DFT results

According to LAK, SnSi7 (space group P21/m) has a density of states N(E) averaged over approximately EF ± 0.4 eV of 0.117 states/eV per atom.

According to r²SCAN, a neutral vacancy on the Ca sublattice (V_Ca) in Ca2MnPd9 (space group P4/mmm) (supercell of 24 atoms) has a density of states N(E) averaged over approximately EF ± 0.4 eV of 0.786 states/eV per atom, a spin polarization around the Fermi energy of -10.91 %, a net spin magnetic moment per cell of 11.49 μ_B and a largest on-site spin moment of 4.332 μ_B.

According to GGA-PBEsol, a neutral La-on-Ru antisite defect (La_Ru) (site 1 of 3) in Ge4La2RhRu3 (space group P-4m2) (supercell of 30 atoms) has a density of states N(E) averaged over approximately EF ± 0.4 eV of 0.536 states/eV per atom.

At the GGA-PBEsol level, a neutral Al-on-S antisite defect (Al_S) in AlSZr3 (space group Cmcm) (supercell of 30 atoms) shows a density of states N(E) averaged over approximately EF ± 0.4 eV of 0.704 states/eV per atom.

At the r²SCAN level, B2CoMn (space group Pmc21) shows a density of states N(E) averaged over approximately EF ± 0.4 eV of 0.468 states/eV per atom, a spin polarization around the Fermi energy of -40.86 % and a largest on-site spin moment of 2.284 μ_B.

At the r2SCAN+rVV10 level, PdS2Se4V2 (space group C2/m) shows a density of states N(E) averaged over approximately EF ± 0.4 eV of 0.254 states/eV per atom.

According to DFT-LDA, the neutral Ga self-interstitial (Ga_i) in Co2GaGe2 (space group P-3m1) (supercell of 30 atoms) has a density of states N(E) averaged over approximately EF ± 0.4 eV of 0.387 states/eV per atom.

At the v2-sregTM level, IrRu8 (space group C2/m) shows a density of states N(E) averaged over approximately EF ± 0.4 eV of 1.036 states/eV per atom.

At the BEEF-vdW level, a neutral vacancy on the Pd sublattice (V_Pd) (8-fold site) in Pd4RhSc5 (space group P4/mmm) (supercell of 40 atoms) shows a density of states N(E) averaged over approximately EF ± 0.4 eV of 0.760 states/eV per atom.

At the r²SCAN level, scandium arsenide (space group Cmcm) shows a density of states N(E) averaged over approximately EF ± 0.4 eV of 0.131 states/eV per atom.

According to r²SCAN, a neutral Ta-on-Zr antisite defect (Ta_Zr) (site 2 of 4) in AlC3Ta2Zr2 (space group P3m1) (supercell of 48 atoms) has a density of states N(E) averaged over approximately EF ± 0.4 eV of 0.299 states/eV per atom.

At the MS-PBEl level, As6Ca3Hf2Zr (space group C2/m) shows a density of states N(E) averaged over approximately EF ± 0.4 eV of 0.151 states/eV per atom.

According to DFT-LDA, C15b Laves phase Cu4MgSn has a density of states N(E) averaged over approximately EF ± 0.4 eV of 0.210 states/eV per atom.

At the vdW-DF-cx level, IrSn4 (space group C2/m) shows a density of states N(E) averaged over approximately EF ± 0.4 eV of 0.371 states/eV per atom.

At the GGA-PBEsol level, Ir-site Rh (Rh_Ir) in CuIrNiS4 (space group Imma) (1-in-4 replacement) shows a density of states N(E) averaged over approximately EF ± 0.4 eV of 0.506 states/eV per atom.

According to DFT-LDA, W substituting for Nb in Ti2NbAl3 (space group P-3m1) (1 in 6) has a density of states N(E) averaged over approximately EF ± 0.4 eV of 0.664 states/eV per atom.

At the MVS level, a neutral vacancy on the Pt sublattice (V_Pt) (site 1 of 4) in Ca2HfP3Pt7 (space group I-4m2) (supercell of 26 atoms) shows a density of states N(E) averaged over approximately EF ± 0.4 eV of 0.316 states/eV per atom.

According to BEEF-vdW, NiRh2Ti (space group P4/mmm) has a density of states N(E) averaged over approximately EF ± 0.4 eV of 0.952 states/eV per atom.

According to DFT-LDA, S-site Cl (Cl_S) (next to 2 Mo and 1 Nb) in Mo3NbS3Se5 (space group Cm) (1-in-6 replacement) has a density of states N(E) averaged over approximately EF ± 0.4 eV of 0.214 states/eV per atom.

At the r²SCAN level, Hg substituting for Al in SrRhAl4Si2 (space group P4/mmm) (1 in 16) shows a density of states N(E) averaged over approximately EF ± 0.4 eV of 0.221 states/eV per atom.

According to HSE, Au7Ca6Ga (space group R3) (dopants on nearby sites) has a density of states N(E) averaged over approximately EF ± 0.4 eV of 0.377 states/eV per atom.

At the GGA-PBEsol level, Ag-site Mg (Mg_Ag) (site 5 of 5) in Ag4Cu (space group P4/mmm) (Mg doping level: 12.5%) shows a density of states N(E) averaged over approximately EF ± 0.4 eV of 0.278 states/eV per atom.

At the r2SCAN+rVV10 level, copper germanium sulfide (space group Imm2) shows a density of states N(E) averaged over approximately EF ± 0.4 eV of 0.105 states/eV per atom.

At the DFT-LDA level, Ni-site Ag (Ag_Ni) in Ir4Ni (space group R-3m) (1-in-7 replacement) shows a density of states N(E) averaged over approximately EF ± 0.4 eV of 1.146 states/eV per atom.

According to HSE, CaLaN4 (space group C2) has a density of states N(E) averaged over approximately EF ± 0.4 eV of 0.367 states/eV per atom.

According to HSE, Sb substituting for Si (site 5 of 5) in Ru8GeSi7 (space group P4/mmm) (14.3% Sb) has a density of states N(E) averaged over approximately EF ± 0.4 eV of 0.166 states/eV per atom.

At the N12 level, Pd-site Ni (Ni_Pd) in Ag2Ca3Pd (space group P4/mmm) (1-in-4 replacement) shows a density of states N(E) averaged over approximately EF ± 0.4 eV of 0.585 states/eV per atom.

According to r²SCAN, diiron silicide (space group P-3m1) (remark: doubtful) has a density of states N(E) averaged over approximately EF ± 0.4 eV of 0.417 states/eV per atom, a spin polarization around the Fermi energy of 34.55 % and a largest on-site spin moment of 2.801 μ_B.

At the HSE level, Sb substituting for Mo (site 1 of 3) in WMo5N6 (space group R32) (1 in 20) shows a density of states N(E) averaged over approximately EF ± 0.4 eV of 0.373 states/eV per atom.

According to optB88-vdW, IrPZr (space group Pnma) has a density of states N(E) averaged over approximately EF ± 0.4 eV of 0.249 states/eV per atom.

At the vdW-DF2 level, a neutral vacancy on the Cu sublattice (V_Cu) in Al2CuNiPt2 (space group R3m) (supercell of 24 atoms) shows a density of states N(E) averaged over approximately EF ± 0.4 eV of 0.557 states/eV per atom.

According to BLYP, Cu-site Cd (Cd_Cu) in CuNiRhZn (space group F-43m) (1-in-8 replacement) has a density of states N(E) averaged over approximately EF ± 0.4 eV of 1.185 states/eV per atom.